First-principles data

When a (11-2)-oriented surface of Ba2Rh2In (space group C2/c) is calculated with r2SCAN+rVV10, the E_surf is 0.82 J m-2.
We ran r2SCANh on Y17Zr6TiO36 (space group P1) and found that its ρ is 5.22 g/cm3 and its energy relative to competing phases is 82 meV/atom.
We ran r2SCAN on a (112)-oriented surface of Hf2Cu2Ga3 (space group Cmcm) and found that its E_surf is 1.62 J m-2.
We ran r2SCAN on MgCdSi2P4 (space group I-4) and found that its hydrogenic acceptor binding energy is 53.3 meV, its acceptor Bohr radius is 12.2 Å, its donor level depth E_C − E_D (hydrogenic model) is 47.6 meV, its donor Bohr radius is 13.7 Å and its static permittivity ε_s in the screened Coulomb potential of a point charge is 11.0.
When KCo4Sb12 (space group Im-3) is calculated with r2SCAN+rVV10, the cell volume per atom is 22.3 Å³ per atom.
We ran r2SCAN on U2Pt3Al (space group C2/m) and found that its shear modulus is 36 GPa and its tensile modulus is 99 GPa.
We ran derived from HSE06, and from the study of self-trapping (r2SCAN+rVV10, with the carrier's self-interaction removed), with any spin-orbit correction on orthorhombic magnesium silicon nitride and found that its computed E_g (incl. any SOC shift) − STH level depth is 4.88 eV.
We ran HSE06 on Sr8Cu16O15Se (space group Fmm2) and found that its ΔH_f is -1.39 eV per atom.
When NaH2AsO4·H2O (space group P21/m) is calculated with HSE06, the computed direct gap E_g^dir is 6.17 eV.
When Ca10Pb3Bi3 (space group P-62m) is calculated with r2SCAN+rVV10, the average vacancy-set energy is 1.46 eV.
We ran a calculation of effective masses (r2SCAN on HSE06+D3's structure, without spin-orbit coupling) on wurtz-stannite CZSiS and found that its energy separation between the highest and second-highest valence bands at the VBM k-point is 0.15 eV.
We ran r2SCAN on a (21-31)-oriented surface of Zr3Ti2Al3 (space group P63/mcm) and found that its E_surf is 1.94 J m-2.
When Ti2ReIn (space group Fm-3m) is calculated with r2SCAN, the ΔH_f is -0.28 eV per atom.
When Li2TiN2 (space group P-3m1) is calculated with r2SCAN, the ΔH_f is -1.23 eV per atom.
We ran r2SCAN+rVV10 on a (10-10)-oriented surface of Pd2SnTe (space group P-6m2) and found that its E_surf is 0.97 J m-2.
We ran r2SCAN+rVV10 on the (11-1) surface of LaCuTeSe (space group P21/c) and found that its ionization potential is 4.81 eV.
When Hf2CN (space group R-3m) is calculated with r2SCAN+rVV10, the cell volume per atom is 12.0 Å³ per atom.
We ran r2SCAN+rVV10 on Ti3Cr2Ge3 (space group P63/mcm) (ISPIN = 1) and found that its cell volume per atom is 14.2 Å³ per atom.
Experiment gives NaCl (Fm-3m) a formation enthalpy of -98 kcal/mol (rock salt). We ran r2SCAN+rVV10 on rock-salt NaCl (space group Fm-3m) and found that its ΔH_f is -2.15 eV per atom.
We ran r2SCAN+U on CaV4O6 (space group P21/m) and found that its shear modulus is 85 GPa and its tensile modulus is 220 GPa.
When dilute-limit Ga incorporation in δ-elemental chromium is calculated with r2SCAN, the misfit volume of substitutional gallium on the chromium sublattice is 1.6 Å3.
When LaAg (space group Pnma) is calculated with r2SCAN, the minimum anti-site pair energy is 1.61 eV.
We ran r2SCAN on Rb2Sb4S7 (space group P21/c) and found that its ΔH_f is -0.66 eV per atom.
We ran r2SCAN+rVV10 on Zr3TaSi2 (space group Fmm2) and found that its shear modulus is 112 GPa and its tensile modulus is 271 GPa.
We ran r2SCAN+rVV10 on a (10-17)-oriented surface of PbGe4Te4Se (space group R3m) and found that its E_surf is 0.42 J m-2.
We ran r2SCAN+rVV10 on Ag2SiF6 (silver fluosilicate) (space group P-3m1) and found that its bulk modulus B_0 is 71 GPa.
We ran r2SCAN+D4 on LuSb24As7S48 (space group Cm) and found that its cell volume per atom is 24.3 Å³ per atom.
When a Be interstitial defect in ScNi4Ge2 (space group P42/mnm) is calculated with r2SCAN (remark: with the framework broken), the E_bind (single Be interstitial) is -0.81 eV.
We ran r2SCAN on Mn2ZnC (space group P63/mmc) and found that its ρ is 6.79 g/cm3, its energy relative to competing phases is 23 meV/atom, its cohesive energy (E_coh) is 3.96 eV per atom and its electronic density of states at the Fermi level N(E_F) is 0.35 per eV per atom.
When the (111) surface of Mg4PdGa3 (space group Pmm2) is calculated with r2SCAN, the E_surf is 0.77 J m-2.
We ran r2SCAN on CoSbS (cobalt sulfoantimonide) (space group P213) and found that its bulk modulus B_0 is 119 GPa.
We ran r2SCAN on a Ne interstitial defect in NbV2C2 (space group R-3m) and found that its E_bind (single Ne interstitial) is -6.27 eV, its volume change on inserting one Ne atom is 13.5 Å3 and its M_tot(host cell + one Ne atom) − M_tot(host cell) is 0.00 μ_B.